{"formula": "h-BN", "sg": "P63/mmc", "case": "Be on B's site next to a vacancy of B, at the measured lattice, charge -1, spin 1/2, about C1 symmetry, nucleus: Be with 3 N at 1.58 to 1.75 Å, part of the defect, 2.77 Å from the atom with the most spin", "xc": "DD-PBE0 on HSE06 geometries", "isotropic hyperfine coupling constant for ⁹Be [MHz]": 0.10, "⁹Be dipolar HFC constant A_dip (A∥ = A_iso + 2A_dip) [MHz]": -0.46, "⁹Be quadrupole coupling constant [MHz]": 1.98, "local spin population from Voronoi analysis [electrons]": 0.000}